## La2NiCu3Si4 (P-4m2), Fe substituting for Cu (site 1 of 3), 1 in 9
hybrid DFT (HSE06) results
density of states within about 0.4 eV of the Fermi energy: 0.288 states/eV per atom
spin polarisation in the vicinity of the Fermi level: -4.27 %
total magnetic moment per cell: 2.426 Bohr magnetons
largest atomic spin magnetic moment: 2.576 Bohr magnetons

## chromium germanide (Cr3Ge) (Pm-3n), Al substitutional on Cr (Al_Cr), 1 in 24
hybrid DFT (HSE06) results
density of states within about 0.4 eV of the Fermi energy: 0.490 states/eV per atom

## barium iridium oxide (BaIrO3) (P63mc), (10-10)-oriented surface, 14.8 Å film
DFT-PBEsol results
E_vac − E_F: 2.88 eV

## Zn2Cr3O8 (C2/m)
hybrid DFT (HSE06) results
remark: doubtful
computed VBM–CBM gap: 0.97 eV

## FeRh4Si2 (R-3m), (10-11) surface, 3.5 Å film
DFT-PBEsol results
specific surface energy: 2.26 J/m2

## intermetallic Hf2VPt (P4/mmm), (1 1 0)-oriented surface, 9.2 Å film
optB86b-vdW results
remark: doubtful
E_vac − E_F: 4.26 eV

## intermetallic Pd4CuSn (C2/m)
AM05 results
computed VBM–CBM gap: 0.00 eV

## Ag5SF4 (I4/m)
SevenNet-0 (machine-learned potential) results
remark: without LO-TO splitting
maximum zone-center phonon frequency (no LO-TO splitting): 245 cm-1

## intermetallic RuPt2 (I4/mmm), (0 0 1)-oriented surface, 5.8 Å film
hybrid DFT (HSE06) results
remark: doubtful
density of states within about 0.2 eV of the Fermi energy: 0.852 states/eV per atom

## intermetallic FeW3 (Fm-3m), (1 1 0)-oriented surface, 6.5 Å film
rVV10 results
density of states within about 0.2 eV of the Fermi energy: 1.016 states/eV per atom
spin polarisation in the vicinity of the Fermi level: -0.82 %
largest atomic spin magnetic moment: 1.876 Bohr magnetons

## ErSCl (Pmmn), sheet, 2 layers
rVV10 results
valence band maximum below the vacuum level: 6.76 eV

## intermetallic Fe4PdNi5 (Pmmm)
HSE03 results
density of states within about 0.2 eV of the Fermi energy: 0.364 states/eV per atom
spin polarisation in the vicinity of the Fermi level: -42.52 %
largest atomic spin magnetic moment: 3.348 Bohr magnetons

## intermetallic La2PtAuZn4 (Amm2), neutral vacant La site (Vac_La) (next to 3 Au and 10 Zn), 32-atom cell, from the pure elements
hybrid DFT (HSE06) results
remark: doubtful: it includes the strain energy of another functional's geometry
formation energy E_f: 2.60 eV

## lead ruthenium bismuth oxide (Pb2RuBiO6) (P21/c), (0 0 1)-oriented surface, 8.3 Å film
hybrid DFT (HSE06) results
remark: not the ground state
conduction band minimum below the vacuum level: 3.54 eV

## rubidium palladium oxide (Rb2PdO2) (Cmc21), (0 1 0)-oriented surface, 22.3 Å film
hybrid DFT (HSE06) results
computed VBM–CBM gap: 1.10 eV

## barium lanthanum oxide (Ba3LaO4) (I4/mmm)
SevenNet-l3i5 (machine-learned potential) results
volume: 21.4 Å³/atom